Calculated properties

We ran GW (G0W0@r²SCAN) on rhombohedral CrBO3 (space group R-3c) and found that its abs(E_CBM↑ − E_CBM↓) is 0.35 eV.